First-principles data

[DFT-r2SCAN] wurtzite zinc(II) oxide, (Ag_Zn–Al_Zn) defect complex, charge +1, C1 symmetry, local vibrational mode: the highest of 8, mainly a stretch of O-Al (remark: its lab check passed, but had no case like this): isotope shift of the harmonic wavenumber (¹⁸O in place of ¹⁶O at an O 1.75 Å from the defect's Al) = -24.6 cm-1
[HSE06 ΔSCF on r2SCAN+rVV10 geometries] hydroxylated monoclinic HfO₂ (1̄11) facet with 2.3 terminal OH and 2.3 μ-OH groups per nm², O atom (in C10H14IrO4; bonded to C and Ir; one of 3 alike) of the adsorbed product of the step O-H* + Ir(acac)3 → O-Ir(acac)2* + Hacac, surface concentration Γ = 0.76 nm⁻² (remark: its lab check passed, but had no case like this; the product may have lower forms): core-level O 1s binding energy (from the vacuum level of the adsorbate-free surface, calibrated to one measured line) = 537.25 eV, core-level O 1s binding-energy shift (relative to the substrate's own line) = 2.06 eV
[B3LYP-D4/C-PCM] Sn-O scission by HF(aq) in Sn(CH₃)(OH)₂-OSn(OH)₂CH₃ (Sn-oxo resist cluster model), 1 M etchant, 3 more waters treated explicitly, bond from the metal to the incoming group forms first (remark: this method missed its lab check; the metal has fewer neighbors than in many solids, so may react far more easily than its film; the metal may hold too few waters; ωB97M-V's barriers on metals are below measured ones; forms with a further bridge, which can be much lower, were left out): Gibbs energy rise at 25 °C (between the two points that set ωB97M-V's barrier) = 26.9 kJ/mol
[DFT-r2SCAN] amorphous In-Ga-Zn oxide (In:Ga:Zn = 4:1:1), O atom (bonded to 3 In; 2.96 Å from the defect) at an O vacancy holding one H (charge +1; as H on metal; the missing O was bonded to 2 In and 1 Ga; nearest metals Ga at 1.7 Å, In at 2.4 Å, In at 2.6 Å, In at 3.3 Å and In at 3.6 Å) (remark: not checked against measurements; a learned potential made the glass; without the cell's charged background, about 0.2 eV higher per unit of positive charge; with the core hole its sign may differ): initial-state O 1s binding-energy shift (relative to its element's mean in the defect-free film) = -0.32 eV, initial-state O 1s binding-energy shift (relative to the same atom without the defect) = -0.07 eV
[HSE06 at r2SCAN's lattice] cassiterite (stannic oxide), (N_O–Zn_Sn) defect complex, charge +3, C1 symmetry, local vibrational mode: the 2nd highest of 3, an asymmetric O-N-O stretch (remark: its lab check passed, but had no case like this): harmonic wavenumber = 1277 cm-1
[harmonic transition-state theory on rev-vdW-DF2] reaction Ir(acac)(CO)2* → Ir(CH3C(O)CC(CH3)O)(CO)2* + H* on Ir(211) precovered with 5.5 H per nm², 1.82 nm² cell, acac: acetylacetonate (remark: this method missed its lab check on clean surfaces' barriers; the barrier may be far too high, as the path may not begin at the reactant's lowest pose; may be too fast, as any rise to the separated fragments isn't counted): log10 of the reaction probability per collision from the gas (300 °C, if the layer doesn't block it) = 0.0
[HSE06 (partly with r2SCAN force constants) + T-matrix and Boltzmann transport] β-carborundum, point defect Cu_C, charge state +2, 1 unpaired electron, free-carrier scattering neglected, defect concentration 1 × 10²⁰ cm⁻³ (remark: the same calculation in r2SCAN missed its lab check on dopants that give free carriers; the defect's scattering is probably a little low; leaves out scattering by the defect's spin or reorientation; rough, as its electronic state depends on the k-points): mean phonon-defect scattering rate from the force-constant change alone (2 THz) = 2.3 ns⁻¹, mean phonon-defect scattering rate from the force-constant change alone (3 THz) = 39 ns⁻¹, mean phonon-defect scattering rate from the force-constant change alone (4 THz) = 400 ns⁻¹, mean phonon-defect scattering rate from the force-constant change alone (6 THz) = 200 ns⁻¹, mean phonon-defect scattering rate from the force-constant change alone (8 THz) = 170 ns⁻¹, mean phonon-defect scattering rate from the force-constant change alone (12 THz) = 140 ns⁻¹
[r2SCAN+rVV10 with HSE06 band edges] cubic gallium(III) antimonide, point defect Bi_Ga (remark: an unsure finite-size correction; unreliable, as a larger cell changes the relaxation energy greatly): relaxation energy (hole capture at charge 0) = 0.42 eV